## α-cristobalite SiO₂(101) with a single-silanol density of 4.9 nm⁻², reaction O-Si(NMe2)3* + NH3 → O-Si(NH2)(NMe2)2* + HNMe2 (co-reactant's ligand exchange; following O-H* + Si(NMe2)4 → O-Si(NMe2)3* + HNMe2; the grafted Si is bonded to one O of the surface), simulation box cross-sectional area: 1.63 nm2
HSE06-D3(BJ)//r²SCAN+rVV10 results
remark: r2SCAN+rVV10 missed its lab check on barriers; a higher saddle may lie on the way
E_a (from the adsorbed state): 1.55 eV
TS energy relative to isolated reactants: 0.88 eV
reverse activation energy relative to the adsorbed products: 1.51 eV

## adsorbate-free Pt(111), reaction TiCl3* → TiCl2* + Cl* (further dissociation; following TiCl4 → TiCl3* + Cl*; the grafted Ti is bonded to three Pt of the surface), slab model with a 1.07 nm² lateral cell
RPBE//r²SCAN+rVV10 results
remark: not checked against measurements; a higher saddle may lie on the way; its electronic state is in doubt; the saddle covers only part of the step; the saddle may be that of another motion
barrier height: 0.64 eV
activation energy of the reverse reaction: 0.11 eV

## clean mixed-dimer InP(001)-2×4, reaction H2Se(g) → SeH* + H* (dissociative adsorption; SeH goes to the In atom and H to the P atom) at the two atoms of one dimer (bare In and bare P), simulation box cross-sectional area: 2.77 nm2
r²SCAN+rVV10 results
remark: this method missed its lab check on barriers
E_a (from the adsorbed state): 0.15 eV
TS energy relative to isolated reactants: -0.41 eV
activation barrier for the reverse reaction: 0.98 eV

## Ge(100)-(2×1):H with one H per dimer atom, etch step (*Ge)2(*GeH)Ge(OH) + H2O(g) + NH3(g) → (*Ge)(*GeH)Ge(OH)2 + *GeH + NH3(g) (H2O breaking the Ge-Ge back bond, with NH3 as the proton's relay), simulation box with 1.28 nm² in-plane area
HSE06-D3(BJ)//r²SCAN+rVV10 with a ωB97M-V cluster correction results
remark: r2SCAN+rVV10 missed its lab check on barriers; a barrierless path may exist
energy barrier from the adsorbed reactants to the transition state: 1.99 eV
TS energy relative to isolated reactants: 1.02 eV
reverse activation energy relative to the adsorbed products: 0.99 eV

## Si(100)-(2×1):Cl with one Cl per dimer atom, etch step Cl2(g) → Cl (held as an anion, near the surface but with no covalent bond to it) + Cl (on the site's own Si and its neighbour Si), with the surface's Si-Si (the named bond) parted (the first reaction of Cl2 near the Si-Si dimer bond of (*Si)2(*SiCl)SiCl; biaxially strained by -2%), simulation box with 1.14 nm² in-plane area
r²SCAN+rVV10 results
remark: this method missed its lab check on barriers; another bond may react more easily
energy barrier from the adsorbed reactants to the transition state: 0.72 eV
TS energy relative to isolated reactants: 0.54 eV
reverse barrier height: 0.61 eV
E_a,overall (largest value of later-state energy minus earlier-state energy): 0.72 eV

## (100) surface of Si₀.₅Ge₀.₅ in the 2×1 reconstruction with one H at each end of every dimer, etch step (*Ge)GeH3 + *Ge-H → *Ge + *Ge + GeH4(g) (GeH4 leaving, with a neighbour's H; once the site has reacted with 2 H2), simulation box with 1.22 nm² in-plane area
RPBE//r²SCAN+rVV10 results
remark: r2SCAN+rVV10 missed its lab check on barriers; one random arrangement of the alloy
ΔE‡: 1.38 eV

## H-terminated Ge(001)-(2×1) except at the reaction site, reaction SbH3(g) → SbH2* + H* (dissociative adsorption; SbH2 goes to the Sn atom and H to the Ge atom) at the two atoms of one dimer (bare Ge and bare Sn), slab model with a 2.56 nm² lateral cell
r²SCAN+rVV10 results
remark: this method missed its lab check on barriers; one fragment hasn't reached its own site
activation barrier from the adsorbed state: 0.47 eV
E_TS relative to separated reactants: -0.33 eV

## glassy TeO₂, reaction Te-O + NH3 → Te-NH2 + H-O of one molecule with one Te-O bond, mean of representative bonds, n = 3
rev-vdW-DF2 on r²SCAN+rVV10 geometries results
remark: barely checked against measurements; a learned potential made the glass; probably about 0.2 eV too low, to judge by coupled cluster on molecules; many such bonds gave no path; at some sites the attacked bond doesn't fully break; at some sites a higher saddle may lie on the way; at some sites it includes the molecule's move from another atom, where it may react more easily
E_TS − E(lowest state of the molecule beside the bond): 1.70 eV

## AlN(10-10), with one NH2 on each top Al and one H on each top N, reaction N-AlH2(NEtMe2)* + NH3 → N-AlH(NH2)(NEtMe2)* + H2 (co-reactant's ligand exchange; following N-H* + AlH3(NEtMe2) → N-AlH2(NEtMe2)* + H2; the grafted Al is bonded to one N and two NH2 of the surface), 0.93 nm² cell
RPBE//r²SCAN+rVV10 results
remark: r2SCAN+rVV10 missed its lab check on barriers; a ligand had already left the adsorbed group, unlike in the equation; the reference surface relaxed to a lower form; the starting fragment isn't quite the equation's
E_a (from the adsorbed state): 0.38 eV
TS energy relative to isolated reactants: 0.72 eV
reverse activation energy relative to the adsorbed products: 1.00 eV
maximum rise in energy from any state to a later one on the full reaction and desorption profile: 0.72 eV

## amorphous Al2SiO5, reaction Si-O + HCl → Si-Cl + H-O of one molecule with one Si-O bond, at the bond with the lowest transition state found
rev-vdW-DF2 on r²SCAN+rVV10 geometries results
remark: barely checked against measurements; a learned potential made the glass; probably about 0.2 eV too low, to judge by coupled cluster on molecules; the search is unsure in glasses with a metal; the molecule may have easier ways to react; the attacked bond doesn't fully break
E_TS − E(lowest state of the molecule beside the bond): 0.60 eV

## adsorbate-free Ta(110), reaction SiH3(NiPr2) → SiH3* + NiPr2* (dissociative adsorption), slab model with a 1.23 nm² lateral cell
RPBE//r²SCAN+rVV10 results
remark: r2SCAN+rVV10 missed its lab check on barriers; a barrierless path may exist; a lower path may exist
activation barrier from the adsorbed state: 0.20 eV
E_TS relative to separated reactants: -0.61 eV

## bare AlSb(110), reaction AsH2C(CH3)3(g) → AsHC(CH3)3* + H* (dissociative adsorption; AsHC(CH3)3 goes to the Al atom and H to the Sb atom) at two bonded surface atoms (bare Al and bare Sb), slab model with a 1.61 nm² lateral cell
ωB97M-V//r²SCAN+rVV10 results
remark: r2SCAN+rVV10 missed its lab check on barriers
activation barrier from the adsorbed state: 1.58 eV
E_TS relative to separated reactants: 0.37 eV
activation energy of the reverse reaction: 1.03 eV

## amorphous InGaZnO₄ (bare surface), etch step (*Br)(*O)2ZnBr → the surface without it + ZnBr2(g) (ZnBr2 leaving; once the site has reacted with 2 HBr), at the Zn that starts bonded to O at 1.92, O at 2.03, Br at 2.33 and Br at 2.63 Å, whose 1.92 Å bond breaks, whose 2.03 Å bond breaks, 1.16 nm² cell
r²SCAN+rVV10 results
remark: not checked against measurements; a higher saddle may lie on the way; it's only for a move to another site; one patch of a glass that a learned potential made; other bonds change too; the saddle covers only part of the step; the saddle may be that of another motion
ΔE‡: 0.96 eV
reverse activation energy relative to the adsorbed products: 0.35 eV
largest forward energy span between any two states of the reaction profile, including desorption: 2.26 eV

## hydroxylated bixbyite Y2O3(111), with 3.1 bridging OH per nm², reaction O-H* + InMe3 → O-InMe2* + CH4 (first ligand exchange), 1.94 nm² cell
HSE06-D3(BJ)//r²SCAN+rVV10 results
remark: r2SCAN+rVV10 missed its lab check on barriers
activation barrier from the adsorbed state: 1.41 eV
E_TS relative to separated reactants: -0.66 eV
reverse activation energy from the adsorbed products: 1.23 eV

## fluorinated (0001)-oriented alpha-phase Al₂O₃, fluorine areal density 10.2×10¹⁴ cm⁻², ligand transfer F* + Zn(C2H5)2 → C2H5* + ZnF(C2H5), which hands C2H5 to a top Al atom (originally bonded to 2 O and 2 F), periodic surface cell, 1.37 nm² in area
rev-vdW-DF2//r²SCAN+rVV10 results
remark: r2SCAN+rVV10 missed its lab check on barriers; the starting site has a lower form
intrinsic activation energy (relative to the adsorbed reactant): 0.05 eV
transition state energy with respect to the separated reactants: -0.45 eV
reverse activation energy from the adsorbed products: 0.09 eV

## hydrogenated amorphous silicon carbide (SiC:H) with 42% H (modelled as Si40C44H60), reaction Si-C + H2S → Si-SH + H-C of one molecule with one Si-C bond, at the bond with the lowest transition state found
r²SCAN+rVV10 results
remark: barely checked against measurements; the glass is a bond-switching model; probably about 0.2 eV too low, to judge by coupled cluster on molecules
E_TS − E(lowest state of the molecule beside the bond): 1.05 eV

## unpassivated RuO₂(110) surface, etch step CH3Cl(g) → CH3 (on 1 Ru) + Cl (on 1 Ru) (CH3Cl breaking its C-Cl bond), periodic surface cell, 1.18 nm² in area
r²SCAN+rVV10 results
remark: not checked against measurements; r2SCAN+rVV10's magnetism here may be an artefact
intrinsic activation energy (relative to the adsorbed reactant): 1.34 eV
transition state energy with respect to the separated reactants: 0.22 eV
activation energy of the reverse reaction: 1.23 eV

## glassy Hf₂Si₂O₅N₂, reaction Si-N + H2 → Si-H + H-N of one molecule with one Si-N bond, for the bond with the lowest-energy transition state found
rev-vdW-DF2 on r²SCAN+rVV10 geometries results
remark: barely checked against measurements; a learned potential made the glass; probably about 0.2 eV too low, to judge by coupled cluster on molecules; the search is unsure in glasses with a metal; the attacked bond doesn't fully break; a higher saddle may lie on the way
E_TS − E(lowest state of the molecule beside the bond): 1.26 eV

## clean (001) facet of m-ZrO₂, etch step CHF3(g) → CF2 (near the surface, with no covalent bond to it) + F (on 2 Zr) + H (on 1 O) (CHF3 breaking its C-F bond), periodic surface cell, 1.07 nm² in area
rev-vdW-DF2//r²SCAN+rVV10 results
remark: not checked against measurements; other bonds change too; the surface is metastable, as it has a lower form
intrinsic activation energy (relative to the adsorbed reactant): 0.71 eV
transition state energy with respect to the separated reactants: 0.25 eV
activation energy of the reverse reaction: 0.44 eV
overall barrier height, max(E_j − E_i) for state j after state i: 0.71 eV

## MgF₂ surface with (110) orientation, ligand transfer F* + AlCl(CH3)2 → Cl* + AlF(CH3)2, which hands Cl to a top Mg atom (originally bonded to 5 F), periodic surface cell, 1.58 nm² in area
HSE06-D3(BJ)//r²SCAN+rVV10 results
remark: r2SCAN+rVV10 missed its lab check on barriers; no saddle was found; the ligand ends on another atom
intrinsic activation energy (relative to the adsorbed reactant): 2.07 eV

## ZrF₄ in the amorphous phase, ligand transfer F* + AlCl(CH3)2 → Cl* + AlF(CH3)2, which hands Cl to a top Zr atom (originally bonded to 6 F), periodic surface cell, 1.39 nm² in area
HSE06-D3(BJ)//r²SCAN+rVV10 results
remark: r2SCAN+rVV10 missed its lab check on barriers; a higher saddle may lie on the way; a lower path may exist; one site of one small amorphous model
intrinsic activation energy (relative to the adsorbed reactant): 0.54 eV
transition state energy with respect to the separated reactants: -1.00 eV
reverse activation energy from the adsorbed products: 0.41 eV

## hydroxylated anatase TiO₂(001), OH_t density = 4.7 nm⁻² (t = terminal), reaction O-H* + O-Ti(NEt2)3* → (O)2Ti(NEt2)2* + HNEt2 (later ligand exchange; following O-H* + Ti(NEt2)4 → O-Ti(NEt2)3* + HNEt2; the grafted Ti is bonded to one O of the surface), slab model with a 1.28 nm² lateral cell
r²SCAN+rVV10 results
remark: this method missed its lab check on barriers; may be largely strain; the forward barrier counts from a state in which a bond has already changed
barrier height with respect to an intermediate: 0.19 eV
reverse barrier from an intermediate: 0.38 eV
maximum uphill energy along the full pathway through desorption, from any state to any later one: 0.38 eV

## glassy Y₂Si₂O₇, reaction Si-O + NH3 → Si-NH2 + H-O of one molecule with one Si-O bond, one site chosen for a low-lying TS, bond length 1.61 Å, attacked Si neighbors: 4 O, leaving O neighbors: 1 Si + 2 Y, angles to the bond: 88°, 141°
PBE0-D3(BJ) on r²SCAN+rVV10 geometries results
remark: barely checked against measurements; a learned potential made the glass; other bonds change too; probably about 0.2 eV too low, to judge by coupled cluster on molecules; the search is unsure in glasses with a metal; the highest of 2 saddles; includes the molecule's move from another atom, where it may react more easily; the attacked bond doesn't fully break
E_TS − E(lowest state of the molecule beside the bond): 1.15 eV

## OH-terminated β-Ga₂O₃(010) with 5.8 terminal OH/nm² plus 5.8 bridging OH/nm², reaction O-Sn(iPr)(NMe2)2* + H2O → O-Sn(iPr)(NMe2)(OH)* + HNMe2 (co-reactant's ligand exchange; following O-H* + Sn(iPr)(NMe2)3 → O-Sn(iPr)(NMe2)2* + HNMe2; the grafted Sn is bonded to one O and two OH of the surface), slab model with a 1.37 nm² lateral cell
r²SCAN+rVV10 results
remark: this method missed its lab check on barriers; a barrierless path may exist; a higher saddle may lie on the way; the barrier may be largely the molecule's release from another site; the reference surface relaxed to a lower form
activation barrier from the adsorbed state: 0.98 eV
E_TS relative to separated reactants: -0.12 eV
reverse activation energy from the adsorbed products: 0.40 eV

## TiN(111) terminated by a full NH layer at the next N lattice sites, reaction N-H* + Ti(OiPr)4 → N-Ti(OiPr)3* + iPrOH (first ligand exchange), slab model with a 0.93 nm² lateral cell
RPBE//r²SCAN+rVV10 results
remark: r2SCAN+rVV10 missed its lab check on barriers; a higher saddle may lie on the way; crowded by its periodic images
activation barrier from the adsorbed state: 2.06 eV
E_TS relative to separated reactants: 2.69 eV
reverse activation energy from the adsorbed products: 0.04 eV

## adsorbate-free W(110), reaction Co(C5H5)(CO)* → Co(C5H5)* + CO* (further dissociation; following CoCp(CO)2 → Co(C5H5)(CO)* + CO*; the grafted Co is bonded to four W of the surface), slab model with a 1.13 nm² lateral cell
r²SCAN+rVV10 results
remark: not checked against measurements
barrier height: 0.44 eV
activation energy of the reverse reaction: 0.00 eV

## β-Si₃N₄(0001) terminated with 6.0 NH₂ and 6.0 NH groups per nm², reaction N-H* + PO(OMe)3 → N-PO(OMe)2* + MeOH (first ligand exchange), simulation box cross-sectional area: 1.50 nm2
HSE06-D3(BJ)//r²SCAN+rVV10 with a CCSD(T) cluster correction results
remark: r2SCAN+rVV10 missed its lab check on barriers
E_a (from the adsorbed state): 1.86 eV
TS energy relative to isolated reactants: 1.18 eV
reverse activation energy relative to the adsorbed products: 1.91 eV
maximum rise in energy from any state to a later one on the full reaction and desorption profile: 1.86 eV

## adsorbate-free Ni(111), reaction MoCl5 → MoCl4* + Cl* (dissociative adsorption), slab model with a 0.83 nm² lateral cell
r²SCAN+rVV10 results
remark: this method missed its lab check on barriers
activation barrier from the adsorbed state: 0.08 eV
E_TS relative to separated reactants: -4.74 eV
activation energy of the reverse reaction: 0.19 eV

## hydroxylated hexagonal La2O3(0001), with 10.0 OH per nm², reaction O-H* + HfCp(NMe2)3 → O-Hf(C5H5)(NMe2)2* + HNMe2 (first ligand exchange), simulation box cross-sectional area: 1.20 nm2
rev-vdW-DF2//r²SCAN+rVV10 results
remark: r2SCAN+rVV10 missed its lab check on barriers
E_a (from the adsorbed state): 0.26 eV
TS energy relative to isolated reactants: -0.86 eV
reverse activation energy relative to the adsorbed products: 0.80 eV
maximum rise in energy from any state to a later one on the full reaction and desorption profile: 0.26 eV

## bare GaP(110), etch step *GaCl + Cl2(g) → *GaCl-Cl + Cl (on 1 P), where Cl is shared with Ga (Cl2 splitting its Cl-Cl bond; once the site has reacted with 1 Cl2), 1.25 nm² cell
r²SCAN+rVV10 results
remark: not checked against measurements; a barrierless path may exist; a higher saddle may lie on the way; a lower path may exist; the molecule first splits at other atoms; the saddle covers only a later part of the step
E_act (measured from the beginning of the reaction pathway): 0.96 eV
TS energy relative to isolated reactants: -2.04 eV

## LiF(100), ligand transfer F* + Hhfac → hfac* + HF, which hands hfac to a top Li atom (originally bonded to 5 F), 1.18 nm² cell
RPBE//r²SCAN+rVV10 results
remark: r2SCAN+rVV10 missed its lab check on barriers; a lower path may exist; no saddle was found; the barrier may be largely the molecule's release from another site; the product has a lower form
intrinsic activation energy (relative to the adsorbed reactant): 1.06 eV

## hydrogenated a-SiCN containing 21 atom % H (Si₄₆N₃₂C₂₆H₂₈ supercell), reaction Si-C + HCl → Si-Cl + H-C of one molecule with one Si-C bond, for the bond with the lowest-energy transition state found
r²SCAN on r²SCAN+rVV10 geometries results
remark: barely checked against measurements; the glass is a bond-switching model; this glass's gap and easiest reactions may be those of defects; probably about 0.2 eV too low, to judge by coupled cluster on molecules; the molecule may have easier ways to react
E_TS − E(lowest state of the molecule beside the bond): 1.02 eV